Calculated properties

clean W(110), reaction Mo(NMe2)4 → Mo(NMe2)3* + NMe2* (Mo(NMe2)4 = tetrakis(dimethylamido)molybdenum) at a full inhibitor layer of aniline (bound by aniline → C6H6N* + ½ H2; 2.7 per nm²), less one molecule per cell,, A = 1.48 nm² per cell / optB88-vdW//r2SCAN+rVV10 (remark: not checked against measurements; a higher saddle may lie on the way) / ΔE‡ relative to the separated reactants: 0.54 eV / shift of the transition-state energy by the inhibitor, inhibited less uninhibited surface, each at its best site: 4.71 eV
clean Ru(101̄0), reaction Hf(NMe2)4 → C8H23HfN4* + H* (by C-H scission; Hf(NMe2)4 = tetrakis(dimethylamido)hafnium) at a full inhibitor layer of aniline (bound by aniline → C6H6N* + ½ H2; 3.3 per nm²), less one molecule per cell,, A = 0.92 nm² per cell / r2SCAN+rVV10 (remark: not checked against measurements; r2SCAN+rVV10's magnetism here may be an artefact) / ΔE‡ relative to the separated reactants: -0.76 eV / shift of the transition-state energy by the inhibitor, inhibited less uninhibited surface, each at its best site: 3.59 eV / ΔE, separated reactants → adsorbed products: -1.50 eV
bare (100) face of TiN, reaction [C6H5N]H* + NiCp2 → [C6H5N]Ni(C5H5)* + CpH (NiCp2 = bis(cyclopentadienyl)nickel) at a full inhibitor layer of aniline (bound by aniline → C6H6N* + ½ H2; 4.5 per nm²), less one molecule per cell,, A = 1.78 nm² per cell / r2SCAN+rVV10 (remark: not checked against measurements; a spectator ligand has slipped on or left its metal) / ΔE‡ relative to the separated reactants: 2.17 eV / transition-state energy relative to the adsorbed state: 2.86 eV / ΔE, separated reactants → adsorbed products: 1.73 eV
amorphous SiO2 with 4.1 OH per nm², reaction O-H* + MoCl5 → O-MoCl4* + HCl at a full inhibitor layer of benzoic acid (bound by PhCOOH + OH* → C7H5O2* + H2O; 3.4 per nm²), less one molecule per cell,, 1.45 nm² cell / optB88-vdW//r2SCAN+rVV10 (remark: not checked against measurements; one patch of a glass that a learned potential made; the slab has a lower form) / ΔE‡ relative to the separated reactants: 0.27 eV / transition-state energy relative to the adsorbed state: 1.76 eV / shift of the transition-state energy by the inhibitor, inhibited less uninhibited surface, each at its best site: 0.89 eV / ΔE, separated reactants → adsorbed products: -0.05 eV / overall energy change of reaction from isolated reactants to isolated products: 0.05 eV
NH₂/OH/NH-terminated amorphous Si₂N₂O (1.7, 3.4 and 3.4 groups/nm², respectively), reaction O-H* + Hf(NMe2)4 → O-Hf(NMe2)3* + HNMe2 (Hf(NMe2)4 = tetrakis(dimethylamido)hafnium) at a full inhibitor layer of (dimethylamino)trimethylsilane (bound by SiMe3(NMe2) + H* → SiC3H9* + C2H7N; 2.5 per nm²), A = 1.18 nm² per cell / optB88-vdW//r2SCAN+rVV10 (remark: not checked against measurements; from a constrained structure, not a true saddle; its edge-sharing tetrahedra may be unusually reactive; one patch of a glass that a learned potential made; the slab has a lower form) / ΔE‡ relative to the separated reactants: 3.31 eV / transition-state energy relative to the adsorbed state: 4.25 eV / shift of the transition-state energy by the inhibitor, inhibited less uninhibited surface, each at its best site: 4.83 eV
amorphous HfO2 with 6.7 OH per nm², reaction [C6H5O3P]H* + Hf(NMe2)4 → [C6H5O3P]Hf(NMe2)3* + HNMe2 (Hf(NMe2)4 = tetrakis(dimethylamido)hafnium) at a full inhibitor layer of phenylphosphonic acid (bound by PhPO3H2 + OH* → PC6H5O3* + H* + H2O; 3.3 per nm²), 1.19 nm² cell / ωB97M-V//r2SCAN+rVV10 (remark: not checked against measurements; one patch of a glass that a learned potential made; the top may be a constrained point on the way into the layer) / ΔE‡ relative to the separated reactants: -0.15 eV
clean Cu(111), reaction RuO4 → RuO4* (between the inhibitors) at a full inhibitor layer of thiophene (bound by thiophene → C4H3S* + ½ H2; 4.7 per nm²), A = 1.48 nm² per cell / r2SCAN+rVV10 (remark: not checked against measurements; the inhibitors move aside, over an unknown barrier; the top may be a constrained point on the way into the layer) / ΔE‡ relative to the separated reactants: -0.61 eV
hydroxyl-covered wurtzite ZnO(0001) (bridging OH coverage 5.6 nm⁻²), reaction [C4H9S]* + Ru(EtCp)2 → EtCp* + [C4H9S]Ru(EtCp) (Ru(EtCp)2 = bis(ethylcyclopentadienyl)ruthenium) at a full inhibitor layer of butanethiol (bound by BuSH + OH* → C4H9S* + H2O; 5.5 per nm²), A = 1.44 nm² per cell / HSE06-D3(BJ)//r2SCAN+rVV10 (remark: not checked against measurements; from a constrained structure, not a true saddle; the polar slab has an unscreened field) / ΔE‡ relative to the separated reactants: 8.30 eV / transition-state energy relative to the adsorbed state: 8.79 eV
bare C54-TiSi2(001), reaction Hf(MeCp)2Me(OMe) → Hf(MeCp)2(OMe)* + Me* (Hf(MeCp)2Me(OMe) = methoxo(methyl)bis(methylcyclopentadienyl)hafnium), 1.57 nm² cell / rev-vdW-DF2//r2SCAN+rVV10 (remark: r2SCAN+rVV10 missed its lab check on barriers; the saddle may be that of another motion; the slab has a lower form) / ΔE‡ relative to the separated reactants: -1.40 eV
Mo(110), with half a layer of O in threefold hollows (2×1), reaction Hf(NMe2)4 → HfC6H18N3* + C2H6N* (Hf(NMe2)4 = tetrakis(dimethylamido)hafnium) at a full inhibitor layer of aniline (bound by aniline → C6H6N* + ½ H2; 3.9 per nm²), 1.82 nm² cell / r2SCAN+rVV10 (remark: not checked against measurements; from a constrained structure, not a true saddle; the inhibitors move aside, over an unknown barrier) / ΔE‡ relative to the separated reactants: 3.34 eV / transition-state energy relative to the adsorbed state: 4.15 eV
clean distorted cubic-phase TaN(100), reaction Hf(NMe2)4 → C8H23HfN4* + H* (by C-H scission, on the surface's metal atoms; Hf(NMe2)4 = tetrakis(dimethylamido)hafnium) at a full inhibitor layer of (dimethylamino)trimethylsilane (bound by SiMe3(NMe2) → SiC5H14N* + ½ H2; 1.9 per nm²), less one molecule per cell,, A = 1.54 nm² per cell / optB88-vdW//r2SCAN+rVV10 (remark: not checked against measurements; its electronic state is in doubt; the ideal slab's distortion is peculiar to this cell) / ΔE‡ relative to the separated reactants: -0.24 eV / transition-state energy relative to the adsorbed state: 1.24 eV / shift of the transition-state energy by the inhibitor, inhibited less uninhibited surface, each at its best site: 2.72 eV
amorphous MoO3 with 4.1 OH per nm² (a model of molybdenum's native oxide), reaction O-H* + MoCl5 → O-MoCl4* + HCl at a full inhibitor layer of bis(dimethylamino)dimethylsilane (bound by SiMe2(NMe2)2 + H* → SiC4H12N* + C2H7N; 2.0 per nm²), less one molecule per cell,, 1.46 nm² cell / optB88-vdW//r2SCAN+rVV10 (remark: not checked against measurements; one patch of a glass that a learned potential made; the reference layer relaxed to a lower form; the top may be a constrained point on the way into the layer) / ΔE‡ relative to the separated reactants: -1.14 eV / shift of the transition-state energy by the inhibitor, inhibited less uninhibited surface, each at its best site: -0.70 eV
clean Co(0001), reaction MoCl5 → MoCl4* + Cl* at a full inhibitor layer of butanethiol (bound by BuSH → C4H9S* + ½ H2; 6.1 per nm²), A = 1.47 nm² per cell / r2SCAN+rVV10 (remark: not checked against measurements; a surface atom is drawn up, over an unknown barrier; from a constrained structure, not a true saddle) / ΔE‡ relative to the separated reactants: 1.30 eV
clean NiSi(010) (Pnma setting, b the shortest axis), reaction Ru(EtCp)2 → C14H17Ru* + H* (by C-H scission; Ru(EtCp)2 = bis(ethylcyclopentadienyl)ruthenium) at a full inhibitor layer of butanethiol (bound by BuSH → C4H9S* + H*; 4.4 per nm²), A = 1.13 nm² per cell / r2SCAN+rVV10 (remark: not checked against measurements; a surface atom is drawn up, over an unknown barrier; from a constrained structure, not a true saddle; the slab has a lower form) / ΔE‡ relative to the separated reactants: 3.58 eV / transition-state energy relative to the adsorbed state: 4.41 eV / shift of the transition-state energy by the inhibitor, inhibited less uninhibited surface, each at its best site: 4.92 eV
hydroxylated h-La₂O₃(0001) with 10.0 OH nm⁻², reaction [C4H9S]* + Ru(EtCp)2 → EtCp* + [C4H9S]Ru(EtCp) (Ru(EtCp)2 = bis(ethylcyclopentadienyl)ruthenium) at a full inhibitor layer of butanethiol (bound by BuSH + OH* → C4H9S* + H2O; 5.8 per nm²), less one molecule per cell,, A = 1.20 nm² per cell / r2SCAN+rVV10 (remark: not checked against measurements; from a constrained structure, not a true saddle; other bonds change too; the slab has a lower form; the surface has many forms, and lower ones may exist) / ΔE‡ relative to the separated reactants: 5.57 eV / transition-state energy relative to the adsorbed state: 6.37 eV
clean Pt(111), reaction [C4H7O]* + Ru(tmm)(CO)3 → [C4H7O]Ru(tmm)(CO)2* + CO (Ru(tmm)(CO)3 = tricarbonyl(trimethylenemethane)ruthenium) at a full inhibitor layer of butanal (bound by butanal → C4H7O* + ½ H2; 5.4 per nm²), A = 1.67 nm² per cell / r2SCAN+rVV10 (remark: not checked against measurements; from a constrained structure, not a true saddle; the reference layer relaxed to a lower form) / ΔE‡ relative to the separated reactants: 3.80 eV / transition-state energy relative to the adsorbed state: 4.20 eV
Si(100)-(2×1), with one Cl on each dimer atom, reaction Cl* + Hf(NEtMe)4 → NEtMe* + HfCl(NEtMe)3 (Hf(NEtMe)4 = tetrakis(ethylmethylamido)hafnium), 1.18 nm² cell / optB88-vdW//r2SCAN+rVV10 (remark: r2SCAN+rVV10 missed its lab check on barriers; a lower path may exist) / ΔE‡ relative to the separated reactants: 0.26 eV
Si0.5Ge0.5(100), with OH on each dimer's Si and H on its Ge, on alternate sides of the row, reaction O-[C3H9Si]* + Ru(EtCp)2 → O-Ru(EtCp)* + [C3H9Si]EtCp (Ru(EtCp)2 = bis(ethylcyclopentadienyl)ruthenium) at a full inhibitor layer of (dimethylamino)trimethylsilane (bound by SiMe3(NMe2) + H* → SiC3H9* + C2H7N; 3.3 per nm²), 1.22 nm² cell / ωB97M-V//r2SCAN+rVV10 (remark: not checked against measurements; from a constrained structure, not a true saddle; one random arrangement of the alloy) / ΔE‡ relative to the separated reactants: 6.23 eV / transition-state energy relative to the adsorbed state: 6.88 eV
bare Rh(111), reaction RuO4 → RuO3* + O*, 0.99 nm² cell / r2SCAN+rVV10 (remark: this method missed its lab check on barriers; a higher saddle may lie on the way; a lower path may exist; r2SCAN+rVV10's magnetism here may be an artefact) / ΔE‡ relative to the separated reactants: -3.45 eV